Simulation summary

Crystal & Symmetry & Method & Average Al-site bond length (5 nearest neighbors) [Å] \\
\hline
CoIr2Al4 & C2/m & r2SCAN meta-GGA & 2.532 \\